Calculated properties

An O atom (bonded to 2 Ga and 1 Zn; 3.98 Å from the defect) at an O vacancy holding one H (charge -1; as H on metal; the missing O was bonded to 3 Ga; nearest metals In at 1.6 Å, Zn at 1.7 Å, In at 2.6 Å, Ga at 2.7 Å and Zn at 3.9 Å) in amorphous oxide with a metal composition of In:Ga:Zn = 1:2:1 was studied in LAK on r²SCAN geometries (remark: such values missed their lab check; a learned potential made the glass; metals trap two of the electrons, and in HSE06 such forms are almost never as stable as charge +1), where its ¹⁷O C_Q equals 5.51 MHz.